Simulation summary

compound & space group & case & functional & result \\
\hline
Pt5Mg & P4/mmm & on the lattice of Pt5Ag & HSE12 & electronic DOS in a window of about ±0.2 eV centered on the Fermi energy 0.750 states/eV per atom \\
Rh3YP & I4mm, tetragonal & - & LDA & electronic DOS in a window of about ±0.2 eV centered on the Fermi energy 0.534 states/eV per atom \\
D022 Ni3W & - & - & vdW-DF2 & electronic DOS in a window of about ±0.2 eV centered on the Fermi energy 0.803 states/eV per atom; average electron speed at the Fermi level 2.823 10⁵ m/s \\
Ti4C3 & Cmmm, orthorhombic & - & r²SCAN+SOC & electronic DOS in a window of about ±0.2 eV centered on the Fermi energy 0.444 states/eV per atom \\